Calculated properties

Ag1 Ru1 (space group Pm-3m) / mBEEF / D(E) averaged from about 0.2 eV below to about 0.2 eV above E_F: 1.437 states/eV per atom / Fermi velocity averaged over the Fermi surface: 3.752 10⁵ m/s
Au3 Zn1 (space group P-6m2) / r²SCAN / D(E) averaged from about 0.2 eV below to about 0.2 eV above E_F: 0.295 states/eV per atom / Fermi velocity averaged over the Fermi surface: 10.04 10⁵ m/s / direction-averaged Drude plasma frequency: 7.729 eV / ω_p (basal plane): 7.785 eV / c-axis Drude plasma frequency: 7.617 eV / mean ρ_0 × λ over crystal directions: 9.703 10⁻¹⁶ Ω m²